{"compound": "first intermediate in the aqueous cleavage of the Hf-O bond of Hf(OH)3-OHf(OH)3 (a cluster model of HfO2) by F⁻", "system": "1 further explicit water, etchant at 1 mol/L, a path on which the metal first binds the new group; at this point: with the bond whole and a new group other than water on the metal", "method": "ωB97M-V/SMD//B3LYP-D4", "Hf-O Wiberg bond order (bond to the leaving group)": 0.84, "intrinsic atomic orbital charge on the central Hf [e]": 1.78, "intrinsic atomic orbital charge on the leaving O [e]": -0.88, "Hf-F Wiberg bond order (new bond)": 0.61}
{"compound": "second transition state in the aqueous cleavage of the Hf-O bond of HfF3-OSi(OH)3 (a cluster model of a silicate of Hf) by H3PO4", "system": "3 further explicit waters, etchant at 1 mol/L, a path on which the metal first binds the new group; at this point: H transfer", "method": "ωB97M-V/SMD//B3LYP-D4", "Hf-O Wiberg bond order (bond to the leaving group)": 0.70, "intrinsic atomic orbital charge on the central Hf [e]": 1.86, "intrinsic atomic orbital charge on the leaving O [e]": -0.97}
{"compound": "first transition state (TS1) along the pathway by which H2SO4 breaks the Hf–O bond of Hf(OH)3-OHf(OH)3 (a cluster representing HfO2) in water", "system": "3 further explicit waters, etchant at 1 mol/L, its parts already together, a path on which the metal first binds the new group; at this point: Hf-O forms", "method": "ωB97M-V/SMD//B3LYP-D4", "Hf-O Wiberg bond order (bond to the leaving group)": 0.52, "intrinsic atomic orbital charge on the central Hf [e]": 1.81, "intrinsic atomic orbital charge on the leaving O [e]": -0.81, "Hf-O Wiberg bond order (forming bond)": 0.07}
{"compound": "the second transition state in the aqueous cleavage of the Hf-O bond of Hf(OH)2F-OHf(OH)3 (a cluster model of HfO2) by HCl", "system": "3 further explicit waters, etchant at 1 mol/L, its parts already together, a path on which the metal first binds the new group; at this point: Hf-O breaks", "method": "ωB97M-V/SMD//B3LYP-D4", "Hf-O Wiberg bond order (bond to the leaving group)": 0.05, "intrinsic atomic orbital charge on the central Hf [e]": 1.73, "intrinsic atomic orbital charge on the leaving O [e]": -0.81}
{"compound": "fourth intermediate in the aqueous cleavage of the Hf-O bond of Hf(OH)3-OZr(OH)3 (a cluster model of doped or mixed HfO2) by H3PO4", "system": "3 further explicit waters, etchant at 1 mol/L, a path on which the metal first binds the new group; at this point: with the bond whole and a new group other than water on the metal", "method": "ωB97M-V/SMD//B3LYP-D4", "Hf-O Wiberg bond order (bond to the leaving group)": 0.24, "intrinsic atomic orbital charge on the central Hf [e]": 1.71, "intrinsic atomic orbital charge on the leaving O [e]": -0.68}
{"compound": "first transition state in the aqueous cleavage of the Hf-O bond of Hf(OH)3-OTi(OH)3 (a cluster model of doped or mixed HfO2) by HF", "system": "3 further explicit waters, etchant at 1 mol/L, a path on which the metal first binds the new group; at this point: Hf-F forms", "method": "ωB97M-V/SMD//B3LYP-D4", "Hf-O Wiberg bond order (bond to the leaving group)": 0.62, "intrinsic atomic orbital charge on the central Hf [e]": 1.73, "intrinsic atomic orbital charge on the leaving O [e]": -0.77, "Hf-F Wiberg bond order (forming bond)": 0.12}
{"compound": "second transition state in the aqueous cleavage of the Hf-O bond of Hf(OH)3-OHf(OH)3 (a cluster model of HfO2) by HF2⁻ with NH4⁺", "system": "3 further explicit waters, etchant at 1 mol/L, its parts already together, a path on which the metal first binds the new group; at this point: Hf-O breaks", "method": "ωB97M-V/SMD//B3LYP-D4", "Hf-O Wiberg bond order (bond to the leaving group)": 0.05, "intrinsic atomic orbital charge on the central Hf [e]": 1.84, "intrinsic atomic orbital charge on the leaving O [e]": -0.86}
{"compound": "first intermediate in the aqueous cleavage of the Hf-O bond of Hf(OH)3-OY(OH)2(H2O) (a cluster model of doped or mixed HfO2) by HF2⁻", "system": "3 further explicit waters, etchant at 1 mol/L, a path on which the metal first binds the new group; at this point: with the bond whole and a new group other than water on the metal", "method": "ωB97M-V/SMD//B3LYP-D4", "Hf-O Wiberg bond order (bond to the leaving group)": 0.45, "intrinsic atomic orbital charge on the central Hf [e]": 1.71, "intrinsic atomic orbital charge on the leaving O [e]": -0.82, "Hf-F Wiberg bond order (new bond)": 0.58}
{"compound": "second intermediate in the aqueous cleavage of the Hf-O bond of HfF3-OSi(OH)3 (a cluster model of a silicate of Hf) by HF", "system": "3 further explicit waters, etchant at 1 mol/L, a path on which the metal first binds the new group; at this point: with the bond whole and a new group other than water on the metal", "method": "ωB97M-V/SMD//B3LYP-D4", "Hf-O Wiberg bond order (bond to the leaving group)": 0.66, "intrinsic atomic orbital charge on the central Hf [e]": 1.86, "intrinsic atomic orbital charge on the leaving O [e]": -0.99}
{"compound": "first intermediate in the aqueous cleavage of the Hf-O bond of Hf(OH)3-OSi(OH)3 (a cluster model of a silicate of Hf) by F⁻", "system": "3 further explicit waters, etchant at 1 mol/L, a path on which the metal first binds the new group; at this point: with the bond whole and a new group other than water on the metal", "method": "ωB97M-V/SMD//B3LYP-D4", "Hf-O Wiberg bond order (bond to the leaving group)": 0.70, "intrinsic atomic orbital charge on the central Hf [e]": 1.73, "intrinsic atomic orbital charge on the leaving O [e]": -0.99, "Hf-F Wiberg bond order (new bond)": 0.60}
{"compound": "third intermediate in the aqueous cleavage of the Hf-O bond of Hf(OH)3-OZr(OH)3 (a cluster model of doped or mixed HfO2) by H3PO4", "system": "3 further explicit waters, etchant at 1 mol/L, a path on which the metal first binds the new group; at this point: with the bond whole and a new group other than water on the metal", "method": "ωB97M-V/SMD//B3LYP-D4", "Hf-O Wiberg bond order (bond to the leaving group)": 0.48, "intrinsic atomic orbital charge on the central Hf [e]": 1.74, "intrinsic atomic orbital charge on the leaving O [e]": -0.82}
{"compound": "intermediate in the aqueous cleavage of the Hf-O bond of Hf(OH)3-OAl(OH)2(H2O) (a cluster model of doped or mixed HfO2) by F⁻", "system": "3 further explicit waters, etchant at 1 mol/L, a path on which the metal first binds the new group; at this point: with the bond whole and a new group other than water on the metal", "method": "ωB97M-V/SMD//B3LYP-D4", "Hf-O Wiberg bond order (bond to the leaving group)": 0.38, "intrinsic atomic orbital charge on the central Hf [e]": 1.75, "intrinsic atomic orbital charge on the leaving O [e]": -0.87, "Hf-F Wiberg bond order (new bond)": 0.61}
{"compound": "second intermediate in the aqueous cleavage of the Hf-O bond of Hf(OH)3-OHf(OH)3 (a cluster model of HfO2) by two HF", "system": "3 further explicit waters, etchant at 1 mol/L, its parts already together, a path on which the metal first binds the new group; at this point: with the bond whole and a new group other than water on the metal", "method": "ωB97M-V/SMD//B3LYP-D4", "Hf-O Wiberg bond order (bond to the leaving group)": 0.46, "intrinsic atomic orbital charge on the central Hf [e]": 1.81, "intrinsic atomic orbital charge on the leaving O [e]": -0.82}